Computed values

When the elementary step W(CH2)(CH3)* + * → W(CH3)* + CH2* on tetragonal WSi2(112) with Si termination is calculated with harmonic transition-state theory on r2SCAN+rVV10//rev-vdW-DF2 (remark: the same calculation in rev-vdW-DF2 missed its lab check on barriers), the log10 k_fwd (s⁻¹) at 200 °C is -0.8, the log10 k_fwd (s⁻¹) at 300 °C is 1.8 and the log10 k_fwd (s⁻¹) at 400 °C is 3.6. When the surface reaction CH3CCHCCH_ads → CH3CCH_ads + CHC_ads on NiSi2(111), Si termination is calculated with harmonic transition-state theory on optB88-vdW//rev-vdW-DF2 (remark: the same calculation in rev-vdW-DF2 missed its lab check on barriers), the log10 k_fwd (s⁻¹) at 200 °C is -5.6, the log10 k_fwd (s⁻¹) at 300 °C is -2.2, the log10 k_fwd (s⁻¹) at 400 °C is 0.2 and the log10(k_rev/s⁻¹) at 300 °C, per site at unit coverages is 8.3. We ran harmonic transition-state theory on optB88-vdW//rev-vdW-DF2 on the surface reaction Al(N(CH3)2)2(ads) + TaCl5(ads) → Al(N(CH3)2)2Cl(ads) + TaCl4(ads) on Al-terminated Al3Ta(110) (remark: the same calculation in rev-vdW-DF2 missed its lab check on barriers; a lower minimum lies just before the saddle) and found that its log₁₀(k_1/s⁻¹), forward step, per site with θ = 1 for each adsorbed reactant, T = 200 °C is 12.1, its log₁₀(k_1/s⁻¹), forward step, per site with θ = 1 for each adsorbed reactant, T = 300 °C is 12.1 and its log₁₀(k_1/s⁻¹), forward step, per site with θ = 1 for each adsorbed reactant, T = 400 °C is 12.0. We ran harmonic transition-state theory on r2SCAN+rVV10//rev-vdW-DF2 on dissociation of adsorbed Mo(cyclo[C(CHCH3)CHCHCHCHCH]) into Mo* and cyclo[C(CHCH3)CHCHCHCHCH]* on Mo(110) (remark: the same calculation in rev-vdW-DF2 missed its lab check on barriers; close to its periodic image, so may depend on the cell's size) and found that its log10 k_fwd (s⁻¹) at 200 °C is 6.5, its log10 k_fwd (s⁻¹) at 300 °C is 7.7, its log10 k_fwd (s⁻¹) at 400 °C is 8.5 and its log10(k_rev/s⁻¹) at 300 °C, per site at unit coverages is 6.1. We ran harmonic transition-state theory on RPBE//rev-vdW-DF2 on the CHCHCHCHCH* fragmentation step giving CHCHCH* + C2H2* on a RhAl(110) slab with an Al/Rh mixed termination and found that its log10 k_fwd (s⁻¹) at 200 °C is 4.0, its log10 k_fwd (s⁻¹) at 300 °C is 5.7, its log10 k_fwd (s⁻¹) at 400 °C is 6.9 and its log10(k_rev/s⁻¹) at 300 °C, per site at unit coverages is 4.5. When Al–F bond cleavage (Al(CH3CH(CH2)CH3)2F* → Al(CH3CH(CH2)CH3)2* + F*) on the Al termination of γ-TiAl(110) is calculated with harmonic transition-state theory on rev-vdW-DF2 (remark: this method missed its lab check on barriers), the log10 k_fwd (s⁻¹) at 200 °C is 7.0, the log10 k_fwd (s⁻¹) at 300 °C is 8.1, the log10 k_fwd (s⁻¹) at 400 °C is 8.9, the log10(k_rev/s⁻¹) at 300 °C, per site at unit coverages is 11.2 and the log10 of the reactive sticking coefficient at 300 °C is 0.0. We ran harmonic transition-state theory on RPBE//rev-vdW-DF2 on the reaction COOH* → CO* + OH* on Mo/Si-terminated tetragonal MoSi2(110) and found that its log10 k_fwd (s⁻¹) at 200 °C is 8.5, its log10 k_fwd (s⁻¹) at 300 °C is 9.4, its log10 k_fwd (s⁻¹) at 400 °C is 10.1 and its log10(k_rev/s⁻¹) at 300 °C, per site at unit coverages is -3.0. We ran harmonic transition-state theory on r2SCAN+rVV10//rev-vdW-DF2 on the reaction RuH* → Ru* + H* on Ru/Si-terminated CsCl-type RuSi(110) (remark: the same calculation in rev-vdW-DF2 missed its lab check on barriers) and found that its log10 k_fwd (s⁻¹) at 200 °C is 9.9, its log10 k_fwd (s⁻¹) at 300 °C is 10.5, its log10 k_fwd (s⁻¹) at 400 °C is 10.9 and its log10(k_rev/s⁻¹) at 300 °C, per site at unit coverages is 10.8. We ran harmonic transition-state theory on rev-vdW-DF2 on breakdown of CHC already adsorbed on Al/Co-terminated CoAl(110) into CH* and adsorbed C (remark: this method missed its lab check on barriers) and found that its log10 k_fwd (s⁻¹) at 200 °C is -3.3, its log10 k_fwd (s⁻¹) at 300 °C is -0.5, its log10 k_fwd (s⁻¹) at 400 °C is 1.5 and its log10(k_rev/s⁻¹) at 300 °C, per site at unit coverages is 0.0. When the reaction AlI2* → AlI* + I* on Al-terminated θ-CuAl2(001) is calculated with harmonic transition-state theory on RPBE//rev-vdW-DF2, the log10 k_fwd (s⁻¹) at 200 °C is 9.5, the log10 k_fwd (s⁻¹) at 300 °C is 10.1, the log10 k_fwd (s⁻¹) at 400 °C is 10.4 and the log10(k_rev/s⁻¹) at 300 °C, per site at unit coverages is 11.3. When the surface reaction MoN(CO)2(ads) → MoN(CO)(ads) + CO(ads) on Mo/N-terminated β-Mo2N(001) is calculated with harmonic transition-state theory on r2SCAN+rVV10//rev-vdW-DF2 (remark: the same calculation in rev-vdW-DF2 missed its lab check on barriers; the barrier may be far too high, as the path may not begin at the reactant's lowest pose; the saddle is mainly another motion than the bond's breaking), the log10 k_fwd (s⁻¹) at 200 °C is 4.9, the log10 k_fwd (s⁻¹) at 300 °C is 6.2, the log10 k_fwd (s⁻¹) at 400 °C is 7.1 and the log10(k_rev/s⁻¹) at 300 °C, per site at unit coverages is 9.0. When the reaction HMe-amd* → Me-amd* + H* on Al/Ir-terminated IrAl(110) (HMe-amd: N,N'-dimethylacetamidine, Me-amd: N,N'-dimethylacetamidinate) is calculated with harmonic transition-state theory on RPBE//rev-vdW-DF2, the log10 k_fwd (s⁻¹) at 200 °C is 13.0, the log10 k_fwd (s⁻¹) at 300 °C is 13.1, the log10 k_fwd (s⁻¹) at 400 °C is 13.1, the log10(k_rev/s⁻¹) at 300 °C, per site at unit coverages is 4.2 and the log10 of the reactive sticking coefficient at 300 °C is -7.1. When the reaction CH3CO* → CH3C* + O* on Ru(10-15) is calculated with harmonic transition-state theory on RPBE//rev-vdW-DF2, the log10 k_fwd (s⁻¹) at 200 °C is 4.7, the log10 k_fwd (s⁻¹) at 300 °C is 6.1, the log10 k_fwd (s⁻¹) at 400 °C is 7.1 and the log10(k_rev/s⁻¹) at 300 °C, per site at unit coverages is -1.6. When the reaction HCN* → CH* + N* on Si-terminated TiSi(210) (axes b < c < a) is calculated with harmonic transition-state theory on RPBE//rev-vdW-DF2, the log10 k_fwd (s⁻¹) at 200 °C is 4.1, the log10 k_fwd (s⁻¹) at 300 °C is 5.7, the log10 k_fwd (s⁻¹) at 400 °C is 6.9, the log10(k_rev/s⁻¹) at 300 °C, per site at unit coverages is 0.0 and the log10 of the reactive sticking coefficient at 300 °C is -3.5. When the reaction Sc(CH3C(CH2)CH3)I2* → ScI2* + CH3C(CH2)CH3* on Al/Sc-terminated Al3Sc(111) is calculated with harmonic transition-state theory on r2SCAN+rVV10//rev-vdW-DF2 (remark: the same calculation in rev-vdW-DF2 missed its lab check on barriers), the log10 k_fwd (s⁻¹) at 200 °C is 4.0, the log10 k_fwd (s⁻¹) at 300 °C is 5.3, the log10 k_fwd (s⁻¹) at 400 °C is 6.2 and the log10(k_rev/s⁻¹) at 300 °C, per site at unit coverages is 9.1. When the elementary step CH3C* → CH2C* + H* at the Co/Si-terminated (100) surface of CoSi is calculated with harmonic transition-state theory on r2SCAN+rVV10//rev-vdW-DF2 (remark: the same calculation in rev-vdW-DF2 missed its lab check on barriers; the slab's lower magnetic state isn't used), the log10 k_fwd (s⁻¹) at 200 °C is 6.3, the log10 k_fwd (s⁻¹) at 300 °C is 7.4, the log10 k_fwd (s⁻¹) at 400 °C is 8.1 and the log10(k_rev/s⁻¹) at 300 °C, per site at unit coverages is 10.5.